DFT results

We ran r2SCAN+U on triclinic Cs<sub>3</sub>Mn<sub>3</sub>V<sub>4</sub>O<sub>16</sub> (P-1) and found that its stiffness coefficient c<sub>24</sub> is -3.2 GPa, its stiffness coefficient c<sub>25</sub> is 1.5 GPa, its stiffness coefficient c<sub>26</sub> is -0.2 GPa, its stiffness coefficient c<sub>34</sub> is -5.2 GPa, its stiffness coefficient c<sub>35</sub> is 6.3 GPa and its stiffness coefficient c<sub>36</sub> is -4.4 GPa.
We ran DFT-r2SCAN on monoclinic Cu<sub>2</sub>CdSnSeS<sub>3</sub> (Cm) and found that its stiffness coefficient c<sub>46</sub> is 0.0 GPa.
When tetragonal MgPd<sub>9</sub>Sn<sub>2</sub> (P4/mmm) is calculated with DFT-r2SCAN, the stiffness coefficient c<sub>11</sub> is 192 GPa, the stiffness coefficient c<sub>12</sub> is 140 GPa, the stiffness coefficient c<sub>13</sub> is 142 GPa, the stiffness coefficient c<sub>33</sub> is 188 GPa, the stiffness coefficient c<sub>44</sub> is 75.0 GPa and the stiffness coefficient c<sub>66</sub> is 70.2 GPa.
When monoclinic Ba<sub>2</sub>SrUO<sub>6</sub> (P2<sub>1</sub>/c) is calculated with DFT-r2SCAN, the stiffness coefficient c<sub>46</sub> is 5.5 GPa.
We ran DFT-r2SCAN on cubic Ta<sub>6</sub>VAl (Pm-3) and found that its stiffness coefficient c<sub>11</sub> is 309 GPa, its stiffness coefficient c<sub>12</sub> is 125 GPa and its stiffness coefficient c<sub>44</sub> is 70.3 GPa.
When Y2Fe2Sn2C (C2/m) is calculated with DFT-r2SCAN, the stiffness coefficient c<sub>11</sub> is 173 GPa, the stiffness coefficient c<sub>12</sub> is 58.1 GPa, the stiffness coefficient c<sub>13</sub> is 46.2 GPa, the stiffness coefficient c<sub>22</sub> is 113 GPa, the stiffness coefficient c<sub>23</sub> is 89.7 GPa and the stiffness coefficient c<sub>33</sub> is 145 GPa.
When tetragonal Cr<sub>3</sub>P (I-4) is calculated with DFT-r2SCAN, the stiffness coefficient c<sub>11</sub> is 222 GPa, the stiffness coefficient c<sub>12</sub> is 63.6 GPa, the stiffness coefficient c<sub>13</sub> is 43.6 GPa, the stiffness coefficient c<sub>33</sub> is 238 GPa, the stiffness coefficient c<sub>44</sub> is 98.0 GPa and the stiffness coefficient c<sub>66</sub> is 98.4 GPa.
When monoclinic CaVF<sub>5</sub> (C2/c) is calculated with r2SCAN+U, the stiffness coefficient c<sub>46</sub> is -9.7 GPa.
When monoclinic C<sub>6</sub>H<sub>12</sub>O<sub>4</sub>S (P2<sub>1</sub>) is calculated with r2SCAN+rVV10, the stiffness coefficient c<sub>11</sub> is 29.1 GPa, the stiffness coefficient c<sub>12</sub> is 13.5 GPa, the stiffness coefficient c<sub>13</sub> is 12.6 GPa, the stiffness coefficient c<sub>22</sub> is 69.8 GPa, the stiffness coefficient c<sub>23</sub> is 13.1 GPa and the stiffness coefficient c<sub>33</sub> is 31.4 GPa.
When orthorhombic Pd<sub>8</sub>AgBi<sub>2</sub> (Immm) is calculated with DFT-r2SCAN, the stiffness coefficient c<sub>44</sub> is 57.2 GPa, the stiffness coefficient c<sub>55</sub> is 47.5 GPa and the stiffness coefficient c<sub>66</sub> is 47.2 GPa.
When tetragonal BeZnGe<sub>2</sub>As<sub>4</sub> (I-4) is calculated with DFT-r2SCAN, the stiffness coefficient c<sub>16</sub> is -0.3 GPa.
We ran r2SCAN+U on monoclinic CaNiGe<sub>2</sub>O<sub>6</sub> (C2/c) and found that its stiffness coefficient c<sub>44</sub> is 59.1 GPa, its stiffness coefficient c<sub>55</sub> is 41.6 GPa, its stiffness coefficient c<sub>66</sub> is 62.1 GPa, its stiffness coefficient c<sub>15</sub> is 18.0 GPa, its stiffness coefficient c<sub>25</sub> is 8.2 GPa and its stiffness coefficient c<sub>35</sub> is 8.8 GPa.
When orthorhombic Eu<sub>2</sub>Si (Pnma) is calculated with DFT-r2SCAN, the stiffness coefficient c<sub>11</sub> is 30.9 GPa, the stiffness coefficient c<sub>12</sub> is 29.3 GPa, the stiffness coefficient c<sub>13</sub> is 25.7 GPa, the stiffness coefficient c<sub>22</sub> is 55.0 GPa, the stiffness coefficient c<sub>23</sub> is 29.7 GPa and the stiffness coefficient c<sub>33</sub> is 68.2 GPa.
We ran DFT-r2SCAN on rhombohedral AgAl<sub>6</sub> (R-3m) and found that its stiffness coefficient c<sub>11</sub> is 148 GPa, its stiffness coefficient c<sub>12</sub> is 65.3 GPa, its stiffness coefficient c<sub>13</sub> is 70.8 GPa, its stiffness coefficient c<sub>33</sub> is 159 GPa, its stiffness coefficient c<sub>44</sub> is 44.0 GPa and its stiffness coefficient c<sub>14</sub> is 9.2 GPa.
We ran DFT-r2SCAN on Zr4Al3C6 (P63/mmc) and found that its stiffness coefficient c<sub>11</sub> is 438 GPa, its stiffness coefficient c<sub>12</sub> is 115 GPa, its stiffness coefficient c<sub>13</sub> is 96.8 GPa, its stiffness coefficient c<sub>33</sub> is 391 GPa and its stiffness coefficient c<sub>44</sub> is 179 GPa.
When monoclinic SrYAuTe<sub>3</sub> (P2<sub>1</sub>/m) is calculated with r2SCAN+rVV10, the stiffness coefficient c<sub>44</sub> is 17.7 GPa, the stiffness coefficient c<sub>55</sub> is 14.5 GPa, the stiffness coefficient c<sub>66</sub> is 33.4 GPa, the stiffness coefficient c<sub>15</sub> is -5.2 GPa, the stiffness coefficient c<sub>25</sub> is -1.5 GPa and the stiffness coefficient c<sub>35</sub> is 3.7 GPa.